DFT results

DFT (r2SCAN) gives Pd₆Cu₂In in C2/m a V/N of 14.7 Å³/atom.